DFT results

PBE predicts that a neutral vacancy on the As sublattice in In3NPAs (P3m1, No. 156) (24-atom supercell, elemental reference states) has a formation energy of 1.29 eV.
r2SCAN predicts that a (010) slab of LiCoF4 (P21/c, No. 14) (thickness t = 4.8 Å) (remark: not the ground state) has a net magnetization of 0.67 Bohr magnetons per atom.
PBE+D3(BJ) predicts that neutral S on the Sn site in TiSnS3Se (P3m1, No. 156) (calculated in a cell of 24 atoms) has a mean outward relaxation of the nearest neighbours around the defect of -0.103 Å and a largest host-atom relaxation distance of 0.108 Å.
PBEsol gives a B atom occupying a C lattice site (site 1 of 4) in ordered Sn0.25Si0.75C (P3m1, No. 156) (-1.5% biaxial strain in the (0001) plane (indexed on the ordered cell), 1 in 16) an energy of substitution of 1.62 eV.